First-principles data

Task: estimate the SevenNet-l3i5 (machine-learned potential) result for ordered ZrS$_{1.75}$Se$_{0.25}$ (R3m).
Answer: VRH shear modulus G 21.57 GPa, VRH-averaged elastic modulus E 54.54 GPa, second-order elastic constant C$_{11}$ 67.73 GPa, second-order elastic constant C$_{12}$ 23.19 GPa, second-order elastic constant C$_{13}$ 21.96 GPa and second-order elastic constant C$_{33}$ 77.46 GPa

Task: estimate the EAM (force field) result for AuNi$_{3}$ (Pmmm).
Answer: VRH shear modulus G 41.88 GPa, VRH-averaged elastic modulus E 114.0 GPa, Poisson's ratio (Voigt–Reuss–Hill average) 0.361, longitudinal sound speed in the polycrystalline material 3.938 km s⁻¹, isotropic aggregate V$_{S}$ 1.836 km s⁻¹ and Debye temperature (elastic) 265.4 K